Calculated properties

## Sr2YZrAs4 [P2/m]
r²SCAN+rVV10 results
elastic constant (C11): 112 GPa
elastic constant (C12): 35.4 GPa
elastic constant (C13): 50.5 GPa
elastic constant (C22): 112 GPa
elastic constant (C23): 50.1 GPa
elastic constant (C33): 106 GPa

## CoGa₄ [R3̄m]
DFT-r2SCAN results
states at the Fermi level per eV per atom of its element (Co 3d): 0.64
states at the Fermi level per eV per atom of its element (Ga 4s): 0.040
states at the Fermi level per eV per atom of its element (Ga 4p): 0.21